Compound & Space group & Method & Result \\
\hline
LaCo2Ge2 & I4/mmm & r²SCAN & nearest neighbours (Co–Ge) 2.36 Å; nearest neighbours (La–Ge) 3.24 Å \\
CsMn$_{2}$SnCl$_{8}$ & #147 & r²SCAN+U+rVV10 & nearest neighbours (Mn–Cl) 2.29 Å; nearest neighbours (Sn–Cl) 2.62 Å; nearest neighbours (Cs–Cl) 3.72 Å \\